Computed values

CsKO [F4̄3m] by PBE -> E_f -0.92 eV per atom
NbSSe [P-3m1] by PW91 (remark: doubtful: it includes the strain energy of another functional's geometry) -> E_f -0.98 eV per atom
dolomite-type SrB₂SnO₆ [R3̄] by PBE -> E_f -2.39 eV per atom
Ge2C3 [R3m] by r2SCAN+rVV10 -> E_f 0.79 eV per atom
Sn₃MgO₄ [P4mm] by LDA -> E_f -1.84 eV per atom
Hg₃Zn₃SeTe₅ [P3m1] by PBEsol -> E_f -0.25 eV per atom
Ag₂SiO₃ [Cmcm] by r2SCAN+rVV10 (remark: doubtful: it relaxed to a cell whose proportions differ from the given one's by over 8%) -> E_f -1.56 eV per atom
TaWS₃Te [P3m1] by r2SCAN (remark: doubtful: it includes the strain energy of another functional's geometry) -> E_f -0.79 eV per atom
Cd₄SSeTe₂ [P4̄2m] by LDA -> E_f -0.46 eV per atom
GaIn2AlO6 [R3] by LDA (remark: doubtful: it includes the strain energy of another functional's geometry) -> E_f -2.36 eV per atom
Ga3Al3P4As2 [Pmm2] by LDA -> E_f -0.46 eV per atom
AuLi2AsO4 [P-42m] by PBEsol -> E_f -1.31 eV per atom
TaSiC₂ [R3m] by LDA (remark: doubtful: it includes the strain energy of another functional's geometry) -> E_f 0.10 eV per atom
hexagonal GeSb₄Te₇ [P3̄m1] by SCAN (remark: doubtful: it includes the strain energy of another functional's geometry) -> E_f -0.09 eV per atom [lab value: formation enthalpy = -135.32 kJ/mol (layered tetradymite-like, 298 K, silver-saturated, extrapolated from 455-505 K, EMF of galvanic cells)]
Ga2AlAs3 [P3m1], P3m1 order with 33% unlike pairs by PET-MAD-S 1.6 (machine-learned potential) -> E_f -0.49 eV per atom
IrRhCo₂ [P3m1] by PBE (remark: doubtful: it includes the strain energy of another functional's geometry) -> E_f 0.07 eV per atom